First-principles data

ordered Hf₁.₅Zr₁.₅NbN₄ (C2/m) was studied in PBEsol (remark: doubtful: it relaxed to a cell whose proportions differ from the given one's by over 8%), where its D(E) averaged from about 0.4 eV below to about 0.4 eV above EF equals 0.324 states/eV per atom.
Within PBEsol, Ge8 Pd15 Pt1 Si8 (I4mm) is found to have a D(E) averaged from about 0.4 eV below to about 0.4 eV above EF of 0.270 states/eV per atom.
Within MS1, L12 MnPt₃ is found to have a D(E) averaged from about 0.4 eV below to about 0.4 eV above EF of 0.709 states/eV per atom, a spin polarization ratio near the Fermi energy of 21.50 % and a largest atomic spin magnetic moment of 3.990 μB. When it is measured, the ordered moment is 3.64 μB (Cu3Au type, for Mn, ordered state).
Neutral V_Y (next to 1 Ge, 2 S and 3 Se) in ordered Y₃GeSe₁.₅S₀.₅ (P-1) (36 atoms per supercell) was studied in OFR2, where its D(E) averaged from about 0.4 eV below to about 0.4 eV above EF equals 0.233 states/eV per atom.
Within r²SCAN+SOC, Si_Ge in Ca3 Ga3 Ge2 Pd1 (P31m) (1 in every 6 substituted) is found to have a D(E) averaged from about 0.4 eV below to about 0.4 eV above EF of 0.329 states/eV per atom.
Within SCAN+rVV10, neutral V_La in Cu1 La2 Pd2 (Immm) (40 atoms per supercell) is found to have a D(E) averaged from about 0.4 eV below to about 0.4 eV above EF of 0.665 states/eV per atom.
Within r²SCAN-L, Cl_O (3-fold site) in Au1 Ca1 O6 Pt2 (C2/m) (1 in every 18 substituted) (remark: doubtful: the average over energy may be far from the value at the Fermi level itself, and can even change the other way) is found to have a D(E) averaged from about 0.4 eV below to about 0.4 eV above EF of 0.242 states/eV per atom.
C4 Si1 Ta2 Ti1 (P3m1) was studied in PBEsol, where its D(E) averaged from about 0.4 eV below to about 0.4 eV above EF equals 0.404 states/eV per atom.
Ag_Zn in Ga1 Mg1 Zn1 (P-6m2) (1 in every 12 substituted) was studied in r²SCAN+D3(BJ), where its D(E) averaged from about 0.4 eV below to about 0.4 eV above EF equals 0.263 states/eV per atom.
Neutral V_Zn (4-fold site) in La1 Si1 Zn3 (I4mm) (25 atoms per supercell) was studied in r2SCAN, where its D(E) averaged from about 0.4 eV below to about 0.4 eV above EF equals 0.315 states/eV per atom.
Within AM05, neutral Bi_Sb in Ag4 Bi1 Sb1 (F-43m) (48 atoms per supercell) (remark: doubtful) is found to have a D(E) averaged from about 0.4 eV below to about 0.4 eV above EF of 0.399 states/eV per atom.
Ca_Ir in L10 NbIr (1 in every 16 substituted) was studied in r²SCAN+rVV10+SOC, where its D(E) averaged from about 0.4 eV below to about 0.4 eV above EF equals 0.728 states/eV per atom.